Task: estimate the DFT (LDA) result for ZrO2 + 6.25 at.% Si (cation basis), orthorhombic Pbca, antipolar (in-plane lattice fixed to the polar phase's (111) plane at -3% biaxial strain, most stable orientation of this phase, one Zr30Si2O64 special quasirandom structure) (remark: not checked against measurements).
Answer: shortest edge of the pseudocubic cell 4.921 Å, middle edge of the pseudocubic cell 4.967 Å and longest edge of the pseudocubic cell 5.138 Å

Q: What does DFT (PBEsol) give for Ga-substituted Pbca Hf0.5Zr0.5O2 (antipolar orthorhombic), Ga/(all cations) = 6.25%, compensating O vacancy site fraction = 1.56% (in-plane lattice fixed to the polar phase's (001) plane at -1% biaxial strain, most stable orientation of this phase, one Hf15Zr15Ga2O63 special quasirandom structure) (remark: not checked against measurements)?
A: The shortest edge of the pseudocubic cell is 4.973 Å, the middle edge of the pseudocubic cell is 5.079 Å and the longest edge of the pseudocubic cell is 5.183 Å.